DFT results

Q: What does r2SCAN+rVV10 give for an unsupported (100) nanosheet comprising 6 cationic layers of orthorhombic Pbcn-HfO2 (indexed to lattice parameters 4.9, 5.7 and 5.2 Å, clean slab with relaxed in-plane lattice vectors, areas of the bulk-truncated slab) (remark: this method missed its lab check)?
A: The bulk-referenced out-of-plane strain between cation planes 1 and 2 (labeled from the surface, two-face average) is -2.7 %, the bulk-referenced out-of-plane strain between cation planes 2 and 3 (labeled from the surface, two-face average) is -2.4 % and the bulk-referenced out-of-plane strain between cation planes 3 and 4 (labeled from the surface, two-face average) is -2.4 %.

Task: estimate the r2SCAN+rVV10 result for a free-standing (001) slab of tetragonal (P42/nmc) Hf0.5Zr0.5O2 with 6 cation layers (planes indexed in a 3.6 × 3.6 × 5.2 Å lattice, alternating hafnium and zirconium planes, 2 Cl replacing oxygen at each of 1 site(s) per 26 Å² per face) (remark: not checked against measurements; the film left that phase as it relaxed, and what it became depends on the search).
Answer: bulk-referenced out-of-plane strain between cation planes 1 and 2 (labeled from the surface, two-face average) -5.3 %, bulk-referenced out-of-plane strain between cation planes 2 and 3 (labeled from the surface, two-face average) 0.1 % and bulk-referenced out-of-plane strain between cation planes 3 and 4 (labeled from the surface, two-face average) 0.2 %

Task: estimate the r2SCAN+rVV10 result for anatase TiO2 (112) (bulk I41/amd, free-standing slab, 6 cation layers) (adsorbate density 1 HF/29 Å² on each face) (remark: not checked against measurements).
Answer: bulk-referenced out-of-plane strain between cation planes 1 and 2 (labeled from the surface, two-face average) -0.8 %, bulk-referenced out-of-plane strain between cation planes 2 and 3 (labeled from the surface, two-face average) -0.1 % and bulk-referenced out-of-plane strain between cation planes 3 and 4 (labeled from the surface, two-face average) -0.3 %

Q: What does r2SCAN+rVV10 give for an unsupported (101) nanosheet comprising 7 cationic layers of orthorhombic Pbcn-ZrO2 (indexed with a = 5.0 Å, b = 5.6 Å, c = 5.2 Å, no adsorbates) (remark: this method missed its lab check; the Pbcn crystal isn't quite a minimum)?
A: The Δd_1,2/d_bulk (cation layers counted from the higher-vacuum-level face) is -28.2 %, the Δd_2,3/d_bulk (cation layers counted from the higher-vacuum-level face) is 15.2 %, the Δd_3,4/d_bulk (cation layers counted from the higher-vacuum-level face) is -5.2 %, the Δd_4,5/d_bulk (cation layers counted from the higher-vacuum-level face) is -1.2 %, the Δd_5,6/d_bulk (cation layers counted from the higher-vacuum-level face) is 15.8 % and the Δd_6,7/d_bulk (cation layers counted from the higher-vacuum-level face) is -30.6 %.

Q: What does r2SCAN+rVV10 give for a substrate-free film of 5 cation planes cut parallel to (110) from a halite-type ZnO crystal (Fm-3m) (bare surfaces) (remark: this method missed its lab check)?
A: The bulk-referenced out-of-plane strain between cation planes 1 and 2 (labeled from the surface, two-face average) is -12.4 % and the bulk-referenced out-of-plane strain between cation planes 2 and 3 (labeled from the surface, two-face average) is 5.0 %.

Q: What does r2SCAN+rVV10 give for a freestanding (110)-oriented rutile GeO2 (P42/mnm) film 4 cation layers thick ((2×1) cell, 5 H2O(ads)/36 Å² on each side) (remark: not checked against measurements)?
A: The bulk-referenced out-of-plane strain between cation planes 1 and 2 (labeled from the surface, two-face average) is 0.0 % and the bulk-referenced out-of-plane strain between cation planes 2 and 3 (labeled from the surface, two-face average) is 0.0 %.

Q: What does r2SCAN+rVV10 give for a free-standing (0001) film of 7 cation layers cut from wurtzite (P63mc) GaN (bare) (remark: this method missed its lab check)?
A: The relative change in interlayer spacing from the bulk value for cation layers 1 and 2 (layer 1 at the positive face of the polarisation) is 1.4 %, the relative change in interlayer spacing from the bulk value for cation layers 2 and 3 (layer 1 at the positive face of the polarisation) is -0.4 %, the relative change in interlayer spacing from the bulk value for cation layers 3 and 4 (layer 1 at the positive face of the polarisation) is -0.7 %, the relative change in interlayer spacing from the bulk value for cation layers 4 and 5 (layer 1 at the positive face of the polarisation) is -0.7 %, the relative change in interlayer spacing from the bulk value for cation layers 5 and 6 (layer 1 at the positive face of the polarisation) is -0.4 % and the relative change in interlayer spacing from the bulk value for cation layers 6 and 7 (layer 1 at the positive face of the polarisation) is 0.5 %.

Task: estimate the r2SCAN+rVV10 result for a freestanding corundum-type Ga2O3 (α phase, R-3c) nanosheet with (11-20) faces and a thickness of 6 cation layers (HF adsorbed on both surfaces at 2 per 39 Å² each, indexed to lattice parameters 5.0, 5.0 and 13.4 Å) (remark: not checked against measurements).
Answer: bulk-referenced out-of-plane strain between cation planes 1 and 2 (labeled from the surface, two-face average) 0.4 %, bulk-referenced out-of-plane strain between cation planes 2 and 3 (labeled from the surface, two-face average) -0.1 % and bulk-referenced out-of-plane strain between cation planes 3 and 4 (labeled from the surface, two-face average) 0.0 %